Calculated properties

With r²SCAN + T-matrix and Boltzmann transport, we obtain for a substitutional Er impurity at the C site in zinc-blende silicon carbide (1×10²⁰ cm⁻³ defects in the +3 charge state, Er displaced on relaxation into an interstitial–vacancy-like pair, without phonon–carrier scattering) (remark: this method missed its lab check on dopants that give free carriers; the defect's scattering is probably a little low) an average defect scattering rate of 2 THz phonons from the force-constant difference alone of 0.58 ns⁻¹, an average defect scattering rate of 3 THz phonons from the force-constant difference alone of 6.9 ns⁻¹, an average defect scattering rate of 4 THz phonons from the force-constant difference alone of 230 ns⁻¹, an average defect scattering rate of 6 THz phonons from the force-constant difference alone of 110 ns⁻¹, an average defect scattering rate of 8 THz phonons from the force-constant difference alone of 220 ns⁻¹ and an average defect scattering rate of 12 THz phonons from the force-constant difference alone of 180 ns⁻¹.